wurtzite AlN with Mg on 6.25% of the cation sites and W on 2.08% of the cation sites, stress-free, one quasi-random Al44Mg3WN48 cell, single domain
functional: r2SCAN+rVV10
frozen-ion piezoelectric constant e33: -0.42 C m⁻²
internal-relaxation part of the piezoelectric stress coefficient e33: 2.09 C m⁻²
clamped-ion elastic modulus C33: 455 GPa

the gas-phase dissociation GaMe3(PMe3)⁺ → GaMe3 + PMe3⁺
functional: ωB97M-V//ωB97X-D3(BJ)
remark: not checked against measurements
0 K dissociation energy: 1.01 eV

the reaction Mo(CH3C(CH2)(CH3)N)* → Mo* + CH3C(CH2)(CH3)N* on Si-terminated tetragonal MoSi2(112)
functional: rev-vdW-DF2
remark: this method puts whole depositions too far uphill; the surface itself rearranges
energy change of the surface reaction, each species adsorbed on its own: -0.03 eV

EtI adsorbed on amorphous Si3N4 with 4.3 NH2 and 4.3 NH per nm², molecular adsorbate, areal density 0.86 nm⁻²
functional: r2SCAN+rVV10
remark: one small patch, and a learned potential made the glass; the surface is metastable, as it has a lower form
net QTAIM charge of the adsorbate: 0.00 e
E_vac(after adsorption) − E_vac(before adsorption): 0.27 eV

the aqueous equilibrium [CrF3(H2O)3] ⇌ [CrF3(OH)(H2O)2]⁻ + H⁺
functional: r2SCAN-D4/SMD//B3LYP-D4 with 12 explicit outer waters
remark: the same calculation in ωB97M-V/SMD missed its lab check; the method's mean absolute error on like measurements is 2.6 log units
acid dissociation exponent at 25 °C: 4.2

hydrogenated amorphous silicon nitride (SiN:H) with 20% H (modelled as Si44N62H26), reaction Si-H + H2O → Si-OH + H2 of one molecule with one Si-H bond, at one 1.48 Å bond picked for a low product, with the attacked Si bonded to 1 H and 3 N, and the leaving H to 1 Si
functional: rev-vdW-DF2 on r2SCAN+rVV10 geometries
remark: the same calculation in r2SCAN+rVV10 missed its lab check on reaction energies; the glass is a bond-switching model
E_products − E_reactants (free molecule and empty glass as reactants, byproduct removed to the gas phase): -1.35 eV

monoclinic hafnium oxide, C-H pair (C_O–H_i), O sublattice position coordinated by 3 Hf atoms, mean separation 2.08 Å, total spin magnetization 0 μB (charge state +1), 1 μB (charge state 0)
functional: HISS
remark: it has rearranged away from the named sites; a lower electronic state was found; one charge is never the lowest (negative U); the carrier changes its orbital on the way; one vibration describes it poorly; from an extrapolated curve; such barriers missed their lab check, and real ones can be far lower
classical barrier to electron trapping by the defect in charge state +1, from configuration-coordinate curves: 0.18 eV
activation barrier for capture of an electron at charge +1, Marcus model: 0.01 eV

C dangling bond (three Si back bonds) near the interface of SiO2 with the polar faces of 4H-SiC, 0.8 Å into the 4H-SiC from interface 2, the C face, (000-1), of 4H-SiC against SiO2, total charge 0, reaction: C-H + HCl → C-Cl + H2
functional: r2SCAN + transition-state theory with a kT/h prefactor
remark: one path at one site in one model; not checked against measurements
lg(k_f/s⁻¹), ZPE-corrected, at 125 °C: -64.5
lg(k_f/s⁻¹), ZPE-corrected, at 400 °C: -32.6
log10 of the reverse-reaction rate per second with zero-point vibrational energy correction, 125 °C: -36.0
log10 of the reverse-reaction rate per second with zero-point vibrational energy correction, 400 °C: -15.8